formula; system; theory; remark; result
La-substituted wurtzite GaN (8.33% cation-site substitution); film orientation (0001), biaxial strain -1%, one Ga₄₄La₄N₄₈ SQS, switching path: uniform, via layered hexagonal; r2SCAN meta-GGA; not checked against measurements; "switching barrier 515.1 meV per formula unit; energy of the reversed state relative to the start, with the dopants left in place 1.0 meV per formula unit; spontaneous polarization (half the charge switched along c) 129.9 μC/cm²"
Ba-doped polar orthorhombic HfO₂ (Pca2₁) with Ba on 3.12% of cation sites and charge-compensating vacancies on 1.56% of O sites; (001) film with εxx = εyy = -3% in the film plane, one Hf₃₁BaO₆₃ SQS supercell, all polar units switched together via the tetragonal phase; r2SCAN meta-GGA; not checked against measurements; "switching barrier 108.9 meV per formula unit; energy of the reversed state relative to the start, with the dopants left in place 64.0 meV per formula unit; spontaneous polarization (half the charge switched along c) 55.5 μC/cm²"
Al-doped polar orthorhombic HfO₂ (Pca2₁) with Al on 6.25% of cation sites and charge-compensating vacancies on 1.56% of O sites; uniform switching with polar-spacer interchange, (111) film, ε_biax = -2%, one quasirandom Hf₃₀Al₂O₆₃ cell; r2SCAN meta-GGA; "not checked against measurements; the polar phase is strongly distorted; the saddle didn't fully converge"; switching barrier 22.6 meV per formula unit
charge-compensated La/Si co-doped polar orthorhombic ZrO₂ (Pca2_1) with La on 6.25% and Si on 3.12% of cation sites and vacancies on 1.56% of O sites; zero stress, single Zr₂₉La₂SiO₆₃ SQS, homogeneous polarization switching via the tetragonal phase; DFT (PBEsol); "not checked against measurements; probably an upper bound"; switching barrier 29.7 meV per formula unit
AlN (wurtzite), Zn content 16.7% and Si content 16.7% of cation sites; fully relaxed, one Al₃₂Zn₈Si₈N₄₈ SQS, uniform switching through the layered hexagonal (P6_3/mmc) structure; r2SCAN+rVV10; not checked against measurements; "switching barrier 332.2 meV per formula unit; energy of the reversed state relative to the start, with the dopants left in place 0.0 meV per formula unit; spontaneous polarization (half the charge switched along c) 138.1 μC/cm²"
polar orthorhombic ZrO₂ with Ti substituting for 6.25% of the cations; uniform switching with polar-spacer interchange, (001) film, ε_biax = 0%, one quasirandom Zr₃₀Ti₂O₆₄ cell; DFT (PBEsol); not checked against measurements; "switching barrier 37.8 meV per formula unit; energy of the reversed state relative to the start, with the dopants left in place 0.0 meV per formula unit; spontaneous polarization (half the charge switched along c) 53.5 μC/cm²"
Sc-doped polar orthorhombic Hf₀.₅Zr₀.₅O₂ (Pca2₁) with Sc on 6.25% of cation sites and charge-compensating vacancies on 1.56% of O sites; uniform cation-plane-crossing switching path through Pbcm (oxygen crosses), (111) film, ε_biax = +1%, one quasirandom Hf₁₅Zr₁₅Sc₂O₆₃ cell; DFT-LDA; not checked against measurements; "switching barrier 157.0 meV per formula unit; energy of the reversed state relative to the start, with the dopants left in place -1.1 meV per formula unit; spontaneous polarization (half the charge switched along c) 67.6 μC/cm²"
Ca-doped polar orthorhombic ZrO₂ (Pca2₁) with Ca on 3.12% of cation sites and charge-compensating vacancies on 1.56% of O sites; (111) film, +2% biaxial strain, one Zr₃₁CaO₆₃ SQS, lowest-barrier unconstrained switching path found, 32 f.u.; DFT (PBEsol); not checked against measurements; switching barrier 13.0 meV per formula unit